Calculated properties

With DFT-r2SCAN, we obtain for Ca6Pd2Bi (No. 71) a total DOS at the Fermi energy calculated with SOC of 0.58 per eV per atom.
With r²SCAN+rVV10, we obtain for AgIn3As2Te2 (No. 115) a total DOS at the Fermi energy calculated with SOC of 0.00 per eV per atom.
Calculations on ordered Ta0.2Nb0.8 (No. 87) with DFT-r2SCAN yield a total DOS at the Fermi energy calculated with SOC of 1.35 per eV per atom and a cohesive energy per atom with spin-orbit coupling (SOC) of 6.59 eV atom⁻¹.
With r²SCAN+rVV10, we obtain for TaRuTe4 (No. 31) a total DOS at the Fermi energy calculated with SOC of 0.41 per eV per atom.
Calculations on RbTl2IrBr8 (No. 10) with r²SCAN+rVV10 yield a total DOS at the Fermi energy calculated with SOC of 0.40 per eV per atom.
With r²SCAN+rVV10, we obtain for BaCoSn (No. 129) a total DOS at the Fermi energy calculated with SOC of 0.66 per eV per atom.
Calculations on Ba6Au2Zn (No. 69) with r²SCAN+rVV10 yield a total DOS at the Fermi energy calculated with SOC of 0.95 per eV per atom.
Calculations on HfCrP (Pnma) with DFT-r2SCAN yield a total DOS at the Fermi energy calculated with SOC of 0.25 per eV per atom and a cohesive energy per atom with spin-orbit coupling (SOC) of 5.25 eV atom⁻¹.
Calculations on YbOs2Si2 (I4/mmm) with DFT-r2SCAN yield a total DOS at the Fermi energy calculated with SOC of 1.52 per eV per atom.
Calculations on Ni2SbTe2 (P63/mmc) with r²SCAN+rVV10 yield a total DOS at the Fermi energy calculated with SOC of 0.41 per eV per atom.
With r²SCAN+rVV10, we obtain for ScPTe (Pmmn) a total DOS at the Fermi energy calculated with SOC of 0.35 per eV per atom.
Calculations on Li15Ta16O48 (No. 146) with DFT-r2SCAN yield a total DOS at the Fermi energy calculated with SOC of 0.18 per eV per atom and a cohesive energy per atom with spin-orbit coupling (SOC) of 6.46 eV atom⁻¹.
Calculations on Sr3Mn2WO9 (No. 164) with DFT-r2SCAN yield a total DOS at the Fermi energy calculated with SOC of 0.03 per eV per atom.
With r²SCAN+rVV10, we obtain for Cr3TiTe8 (No. 166) a total DOS at the Fermi energy calculated with SOC of 0.37 per eV per atom.
Calculations on Ta3S2 (No. 39) with DFT-r2SCAN yield a total DOS at the Fermi energy calculated with SOC of 0.07 per eV per atom and a cohesive energy per atom with spin-orbit coupling (SOC) of 6.56 eV atom⁻¹.
Calculations on Hf4TiN4 (I4/m) with DFT-r2SCAN yield a total DOS at the Fermi energy calculated with SOC of 0.40 per eV per atom and a cohesive energy per atom with spin-orbit coupling (SOC) of 7.03 eV atom⁻¹.
Calculations on MnVTe4 (No. 10) with r²SCAN+rVV10 yield a total DOS at the Fermi energy calculated with SOC of 0.38 per eV per atom.
With r²SCAN+rVV10, we obtain for stannite-type Cu2HgGeTe4 a total DOS at the Fermi energy calculated with SOC of 0.03 per eV per atom.
Calculations on Ta2CTe2 (No. 164) with r²SCAN+rVV10 yield a total DOS at the Fermi energy calculated with SOC of 0.18 per eV per atom.
With DFT-r2SCAN, we obtain for half-Heusler MgCuSb a total DOS at the Fermi energy calculated with SOC of 0.11 per eV per atom.
With r²SCAN+rVV10, we obtain for cubic HgTe (No. 216) a total DOS at the Fermi energy calculated with SOC of 0.00 per eV per atom.
With DFT-r2SCAN, we obtain for YbRh2Si2 (I4/mmm) a total DOS at the Fermi energy calculated with SOC of 1.10 per eV per atom.
With DFT-r2SCAN, we obtain for NpH2 (No. 225) a total DOS at the Fermi energy calculated with SOC of 0.35 per eV per atom.
Calculations on Ti5TaO12 (No. 12) with DFT-r2SCAN yield a total DOS at the Fermi energy calculated with SOC of 0.36 per eV per atom and a cohesive energy per atom with spin-orbit coupling (SOC) of 6.87 eV atom⁻¹.